We ran HSE06 on r²SCAN geometries on an O atom (bonded to 2 In and 1 Ga; 2.91 Å from the defect) at an O vacancy (charge 0; the missing O was bonded to 1 In, 1 Ga and 2 Zn; nearest metals Ga at 1.5 Å, Zn at 1.5 Å, In at 2.2 Å, Zn at 2.5 Å and Zn at 3.6 Å) in melt-quenched amorphous InGaZnO4 (quench rate 3 K/ps) (remark: such values missed their lab check; a learned potential made the glass) and found that its ¹⁷O C_Q is 3.40 MHz.

When an O atom (bonded to 1 In and 3 Zn; 3.32 Å from the defect) at an O vacancy holding one H (charge +1; as H on metal; the missing O was bonded to 4 In; nearest metals In at 1.9 Å, In at 2.2 Å, In at 2.5 Å, Zn at 2.9 Å and In at 2.9 Å) in a-InZnO (In:Zn = 1:2) is calculated with r2SCAN meta-GGA (remark: such values missed their lab check; a learned potential made the glass), the ¹⁷O C_Q is 3.80 MHz and the EFG asymmetry parameter η is 0.50.

When an O atom (bonded to 3 Ga and 1 Zn; 3.63 Å from the defect) at interstitial H (charge +1; as a hydroxyl; nearest metals Zn at 2.2 Å, Zn at 2.4 Å, Zn at 2.5 Å, Ga at 2.7 Å and Zn at 2.9 Å) in amorphous Ga-Zn oxide (Ga:Zn = 2:1) is calculated with HSE06 on r²SCAN geometries (remark: such values missed their lab check; a learned potential made the glass), the ¹⁷O C_Q is -3.47 MHz.

When an O atom (bonded to 4 In; 3.92 Å from the defect) at interstitial H (charge -1; as a hydroxyl; nearest metals In at 2.4 Å, In at 2.5 Å, In at 2.6 Å, In at 2.7 Å and In at 2.9 Å) in amorphous InGaZnO_x (In/Ga/Zn molar ratio 10/1/1) is calculated with LAK on r²SCAN geometries (remark: such values missed their lab check; a learned potential made the glass; the structure isn't a minimum in HSE06; it may ionize in a larger cell; metals trap two of the electrons, and in HSE06 such forms are almost never as stable as charge +1; includes a lasting rearrangement of the glass), the ¹⁷O C_Q is 0.96 MHz.

We ran HSE06 on r²SCAN geometries on an O atom (bonded to 2 In and 1 Zn; to 2 In and 2 Zn without the defect; 3.19 Å from the defect) at an O vacancy (charge +2; the missing O was bonded to 3 In and 1 Zn; nearest metals In at 2.3 Å, In at 2.3 Å, Zn at 2.6 Å, In at 2.6 Å and In at 3.7 Å) in amorphous InGaZnO_x (In/Ga/Zn molar ratio 5/1/3) (remark: such values missed their lab check; a learned potential made the glass; the sign means little, as η is near 1) and found that its ¹⁷O C_Q is -4.07 MHz.

When an O atom (bonded to 3 Ga; 3.90 Å from the defect) at interstitial H (charge -1; as a hydroxyl; nearest metals Ga at 2.5 Å, Ga at 2.6 Å, Ga at 2.6 Å, Ga at 2.7 Å and Ga at 3.0 Å) in amorphous Ga2O3 is calculated with LAK on r²SCAN geometries (remark: such values missed their lab check; a learned potential made the glass; metals trap two of the electrons, and in HSE06 such forms are almost never as stable as charge +1), the ¹⁷O C_Q is 3.54 MHz.

We ran LAK on r²SCAN geometries on an O atom (bonded to 2 In and 2 Zn; 2.79 Å from the defect) at an O vacancy (charge 0; the missing O was bonded to 2 In and 2 Zn; nearest metals In at 1.7 Å, In at 2.2 Å, Zn at 2.2 Å, Zn at 2.6 Å and In at 3.4 Å) in amorphous InGaZnO_x (In/Ga/Zn molar ratio 4/2/3) (remark: such values missed their lab check; a learned potential made the glass) and found that its ¹⁷O C_Q is 2.91 MHz.

When an O atom (bonded to 3 In; 3.10 Å from the defect) at interstitial H (charge -1; as H on metal; nearest metals Zn at 1.6 Å, In at 1.8 Å, In at 3.2 Å, In at 3.4 Å and Ga at 3.5 Å) in amorphous InGaZnO_x (In/Ga/Zn molar ratio 2/1/1) is calculated with LAK on r²SCAN geometries (remark: such values missed their lab check; a learned potential made the glass; usually not the lowest form at this charge; includes a lasting rearrangement of the glass), the ¹⁷O C_Q is 3.64 MHz.

We ran LAK on r²SCAN geometries on an O atom (bonded to 2 In and 1 Ga; 3.32 Å from the defect) at interstitial H (charge +1; as a hydroxyl; nearest metals In at 2.6 Å, Zn at 2.6 Å, In at 2.7 Å, In at 2.8 Å and Ga at 3.2 Å) in amorphous InGaZnO_x (In/Ga/Zn molar ratio 4/1/1) (remark: such values missed their lab check; a learned potential made the glass) and found that its ¹⁷O C_Q is 4.87 MHz.

We ran r2SCAN meta-GGA on an O atom (bonded to 4 Ga; 3.11 Å from the defect) at an O vacancy holding two H (charge +2; as one H on metal and a hydroxyl; the missing O was bonded to 3 Ga; nearest metals Ga at 1.8 Å, Ga at 2.4 Å, Ga at 2.8 Å, Ga at 2.9 Å and Ga at 3.1 Å) in amorphous InGaZnO_x (In/Ga/Zn molar ratio 1/4/1) (remark: such values missed their lab check; a learned potential made the glass) and found that its ¹⁷O C_Q is -2.37 MHz and its EFG asymmetry parameter η is 0.57.

We ran LAK on r²SCAN geometries on an O atom (bonded to 2 In and 2 Zn; 3.42 Å from the defect) at an O vacancy holding one H (charge +1; as H on metal; the missing O was bonded to 2 In and 2 Zn; nearest metals In at 1.9 Å, Zn at 1.9 Å, In at 2.4 Å, Zn at 2.4 Å and Zn at 3.7 Å) in amorphous InGaZnO_x (In/Ga/Zn molar ratio 2/1/3) (remark: such values missed their lab check; a learned potential made the glass) and found that its ¹⁷O C_Q is -1.22 MHz.

When an O atom (bonded to 3 In and 1 Zn; 3.87 Å from the defect) at an O vacancy (charge 0; the missing O was bonded to 3 In and 1 Ga; nearest metals In at 1.4 Å, Ga at 2.1 Å, In at 2.3 Å, In at 2.6 Å and Zn at 3.3 Å) in amorphous InGaZnO_x (In/Ga/Zn molar ratio 3/2/1) is calculated with LAK on r²SCAN geometries (remark: such values missed their lab check; a learned potential made the glass; it may ionize in a larger cell), the ¹⁷O C_Q is 3.59 MHz.

When an O atom (of a hydroxyl; neighbours Ga at 1.91 Å (which has 4 O), Zn at 2.08 Å (5 O), In at 2.57 Å (6 O); H at 0.997 Å; 1.0 Å from the defect) at interstitial H (charge +1; as a hydroxyl; nearest metals Ga at 2.3 Å, Ga at 2.5 Å, Zn at 2.7 Å, Ga at 3.3 Å and In at 3.3 Å) in amorphous InGaZnO_x (In/Ga/Zn molar ratio 2/1/2) is calculated with r2SCAN meta-GGA (remark: such values missed their lab check; a learned potential made the glass; includes a lasting rearrangement of the glass), the ¹⁷O C_Q is -4.39 MHz and the EFG asymmetry parameter η is 0.61.

We ran HSE06 on r²SCAN geometries on an O atom (bonded to 2 In and 1 Zn; 3.56 Å from the defect) at interstitial H (charge -1; as H on metal; nearest metals In at 1.8 Å, Ga at 1.8 Å, Zn at 2.8 Å, Ga at 3.0 Å and In at 3.1 Å) in amorphous InGaZnO_x (In/Ga/Zn molar ratio 2/3/1) (remark: such values missed their lab check; a learned potential made the glass; usually not the lowest form at this charge) and found that its ¹⁷O C_Q is 3.42 MHz.

When an O atom (bonded to 2 Ga and 1 Zn; 2.68 Å from the defect) at an O vacancy (charge 0; the missing O was bonded to 1 In and 2 Ga; nearest metals Ga at 1.4 Å, In at 1.7 Å, Ga at 2.9 Å, Zn at 3.3 Å and Ga at 3.4 Å) in amorphous InGaZnO_x (In/Ga/Zn molar ratio 1/2/1) is calculated with r2SCAN meta-GGA (remark: such values missed their lab check; a learned potential made the glass), the ¹⁷O C_Q is 4.54 MHz and the EFG asymmetry parameter η is 0.87.

When an O atom (bonded to 3 In and 1 Zn at 1.93 to 2.24 Å) in amorphous InGaZnO_x (In/Ga/Zn molar ratio 3/1/1) (defect-free, quenched sample 2) is calculated with r²SCAN with semicore states (remark: such values missed their lab check; a learned potential made the glass), the ¹⁷O C_Q is 3.56 MHz.

We ran LAK on r²SCAN geometries on an O atom (bonded to 4 Zn; 3.72 Å from the defect) at interstitial H (charge -1; as a hydroxyl; nearest metals Zn at 2.4 Å, Zn at 2.5 Å, Zn at 2.5 Å, Zn at 2.5 Å and Zn at 2.6 Å) in a-InZnO (In:Zn = 1:5) (remark: such values missed their lab check; a learned potential made the glass; it may ionize in a larger cell; metals trap two of the electrons, and in HSE06 such forms are almost never as stable as charge +1) and found that its ¹⁷O C_Q is 2.44 MHz.

When an O atom (bonded to 1 In and 3 Ga at 1.95 to 2.26 Å) in amorphous InGaZnO_x (In/Ga/Zn molar ratio 3/1/2) (defect-free, quenched sample 2) is calculated with r²SCAN with semicore states (remark: such values missed their lab check; a learned potential made the glass), the ¹⁷O C_Q is 1.69 MHz.

We ran r2SCAN meta-GGA on an O atom (bonded to 1 Ga and 3 Zn at 1.87 to 2.18 Å) in a-GaZnO (Ga:Zn = 1:2) (defect-free, quenched sample 1) (remark: such values missed their lab check; a learned potential made the glass) and found that its ¹⁷O C_Q is 1.64 MHz and its EFG asymmetry parameter η is 0.58.

We ran r2SCAN meta-GGA on an O atom (bonded to 4 Zn; 3.09 Å from the defect) at an O vacancy holding one H (charge +1; as H on metal; the missing O was bonded to 2 In and 1 Zn; nearest metals Zn at 1.8 Å, In at 2.1 Å, Zn at 2.7 Å, In at 2.7 Å and Zn at 2.9 Å) in a-InZnO (In:Zn = 1:3) (remark: such values missed their lab check; a learned potential made the glass; includes a lasting rearrangement of the glass) and found that its ¹⁷O C_Q is 1.25 MHz and its EFG asymmetry parameter η is 0.35.

We ran LAK on r²SCAN geometries on an O atom (bonded to 3 In and 1 Ga; 2.76 Å from the defect) at interstitial H (charge -1; as a hydroxyl; nearest metals In at 2.7 Å, In at 2.7 Å, In at 2.7 Å, Ga at 2.8 Å and In at 3.2 Å) in a-InGaO (In:Ga = 3:1) (remark: such values missed their lab check; a learned potential made the glass; metals trap two of the electrons, and in HSE06 such forms are almost never as stable as charge +1; includes a lasting rearrangement of the glass) and found that its ¹⁷O C_Q is 2.44 MHz.

When an O atom (bonded to 1 In and 2 Zn; 3.36 Å from the defect) at an O vacancy holding one H (charge -1; as H on metal; the missing O was bonded to 2 In, 1 Ga and 1 Zn; nearest metals In at 2.0 Å, Zn at 2.0 Å, Ga at 2.5 Å, In at 2.6 Å and Zn at 3.1 Å) in amorphous InGaZnO_x (In/Ga/Zn molar ratio 1/3/6) is calculated with r2SCAN meta-GGA (remark: such values missed their lab check; a learned potential made the glass; the structure isn't a minimum in HSE06; metals trap two of the electrons, and in HSE06 such forms are almost never as stable as charge +1; includes a lasting rearrangement of the glass), the ¹⁷O C_Q is 4.79 MHz and the EFG asymmetry parameter η is 0.76.

We ran HSE06 on r²SCAN geometries on an O atom (bonded to 4 In; 3.83 Å from the defect) at an O vacancy (charge +2; the missing O was bonded to 3 In; nearest metals In at 2.5 Å, In at 2.9 Å, In at 3.2 Å, In at 3.6 Å and In at 3.8 Å) in am-In2O3 (remark: such values missed their lab check; a learned potential made the glass; includes a lasting rearrangement of the glass; the sign means little, as η is near 1) and found that its ¹⁷O C_Q is -2.82 MHz.

We ran LAK on r²SCAN geometries on an O atom (bonded to 2 In and 1 Ga; 3.77 Å from the defect) at interstitial H (charge +1; as a hydroxyl; nearest metals In at 2.5 Å, In at 2.6 Å, Ga at 2.6 Å, In at 2.6 Å and In at 2.7 Å) in a-InGaO (In:Ga = 2:1) (remark: such values missed their lab check; a learned potential made the glass) and found that its ¹⁷O C_Q is 6.00 MHz.